First-principles data

[HSE06] CaCdSeS in P3m1, temperature: 300: BTE-predicted c-direction phonon thermal conductivity κph at 300 K in HSE06 = 2.06 W/mK
[r2SCAN0] Ba2YTaO6 in I4/m: E_form = -3.5 eV per atom
[r²SCAN] ordered Mg0.5Cd0.5Se in Pna21, temperature: 300: max. principal κL (300 K, BTE, r2SCAN) = 5.27 W/mK, r2SCAN-BTE orientationally averaged lattice thermal conductivity at 300 K in the isotopically pure limit = 4.91 W/mK, τ_4ph⁻¹/τ_tot⁻¹ for heat-carrying modes (r2SCAN-BTE, T = 300 K) = 17.2 %, phonon mean free path at 50% cumulative lattice thermal conductivity at 300 K (BTE, r2SCAN) = 124.1 nm, κph,a (300 K, r2SCAN BTE) = 4.49 W/mK, κ_lat,b (300 K, BTE, r2SCAN) = 4.62 W/mK
[r²SCAN] Y5Al2O2 in Imma: magnetization M = 0.0 μ_B/atom
[r2SCAN+U with independent particles and r2SCAN+U's gap, at long wavelengths] Gd4Mo4O11 in Pbam: static birefringence Δn (IPA) = 0.057, independent-particle refractive index in the long-wavelength limit = 2.55
[r²SCAN] Dy3Ga5O12 garnet: density ρ = 7.40 g/cc, formation energy ΔEcp relative to the most competing phases = -46 meV atom⁻¹ [experimental value: density = 7.25 g/cm³ (garnet)]
[HSE06] Ag2CdSnSe3S in Pc, temperature: 300: lattice thermal conductivity (LTC) along the highest-LTC direction, HSE06-BTE, 300 K = 0.91 W/mK, orientation-averaged phonon thermal conductivity at 300 K excluding phonon-isotope scattering (BTE with the HSE06 hybrid functional) = 0.86 W/mK, relative contribution of four-phonon processes to the scattering of heat-carrying modes at 300 K, from the Boltzmann transport equation with HSE06 = 26.0 %, thermal-conductivity-weighted median phonon mean free path at 300 K from HSE06 BTE calculations = 55.3 nm, κ_lat (a axis, 300 K, HSE06 BTE) = 0.81 W/mK, bb component of the lattice thermal conductivity tensor at 300 K (BTE with HSE06 force constants) = 0.86 W/mK
[HSE06] GdV2O4 in I41/amd: average volume per atom = 11 Å³ per atom
[r²SCAN] Na2US3 in C2/m: incompressibility = 41 GPa
[r²SCAN] Li4Ag4Cd3 in Immm: incompressibility = 54 GPa
[r²SCAN] TiTa2AlC2 in P63/mmc: average volume per atom = 13 Å³ per atom
[r2SCAN+rVV10] Ge2Te3 in C2/m, temperature: 300: r2SCAN BTE lattice thermal conductivity along c at 300 K = 0.35 W/mK
[linear response in r2SCAN] Sr2Mg2Zn15 in R-3m: electron-phonon coupling constant λ = 0.48
[r²SCAN] Y2ScN3 in P-3m1: average volume per atom = 14 Å³ per atom
[Meep, on r2SCAN+rVV10 with the gap of HSE06] Ag2GeTeS2 in Imm2: flat-lens zone efficiency at λ = 532 nm = 13.9 %
[AMSET without the carriers' screening of phonons (r2SCAN's bands fitted to HSE06's, without spin-orbit coupling)] SbSiTe3 in R-3, temperature: 300, bands: hse06, carriers: electrons, doping: 19: Seebeck coefficient calculated with AMSET at 300 K and an electron concentration of 10¹⁹ cm⁻³ = -105 μV K⁻¹, AMSET power factor at 300 K and optimal electron doping along the most favourable axis = 18.3 μW/(cm K²), thermoelectric power factor (PF) anisotropy ratio, best/worst axis, with electron doping optimised for the best axis (AMSET, T = 300 K) = 1.0
[PBEsol] C15 HfFe2 in Fd-3m: phonon contribution to the resistivity at T = 300 K along the best-conducting axis = 19.90 micro-ohm cm, average current spin polarisation with electron–phonon scattering alone = 11 %, magnitude of the mean phonon-limited current spin polarization = 11 %, highest spin polarisation of the phonon-limited conductivity along any direction = 11 %
[r2SCAN+rVV10] Sr7Au5 in C2/m: modulus of elasticity in shear = 13 GPa, Young's modulus (Y) = 34 GPa
[Boltzmann equation in r2SCAN, with Mg's mass set to 112.4] Mg2SnGeP4 in I-4, temperature: 300, mass of: Mg, mass: 112.4: r2SCAN Boltzmann-transport lattice thermal conductivity κ_lat at 300 K, averaged over x, y and z, with the mass of one element artificially changed = 18.89 W/mK, maximum directional κL at 300 K from the r2SCAN phonon Boltzmann transport equation with one element's mass modified = 18.92 W/mK, minimum over directions of the lattice thermal conductivity κl at 300 K from r2SCAN Boltzmann transport with mass substitution on one element = 18.87 W/mK, ratio of maximum to minimum directional lattice thermal conductivity at 300 K from the Boltzmann transport equation with r2SCAN and an altered atomic mass for one element = 1.00, isotopically pure average lattice thermal conductivity at 300 K (r2SCAN, BTE, one element's mass changed) = 20.98 W/mK, mean phonon Γ/ω at 300 K (r2SCAN BTE, atomic mass of one species altered) = 0.61 %
[r²SCAN] Sb3Te2 in P-3m1, (0001) facet: vacuum work function = 4.3 eV
[r²SCAN] Pd5Te7 in C2/m: E_form = -0.3 eV per atom
[r²SCAN] spinel Ag2MoO4: density ρ = 6.20 g/cc, formation energy ΔEcp relative to the most competing phases = -24 meV atom⁻¹, cohesive energy Ec = 4.55 eV per atom [experimental value: density = 6.18 g/cm³]
[r²SCAN] Ti7W8 in P42/mnm, (110) facet: surface formation energy = 2.6 J m⁻²
[r2SCAN+U] MgTi2O4 in P41: density ρ = 3.90 g/cc, formation energy ΔEcp relative to the most competing phases = -13 meV atom⁻¹ [experimental value: MgTi2O4 (spinel, Fd-3m): density = 4.05 g/cm³ (pycnometry)]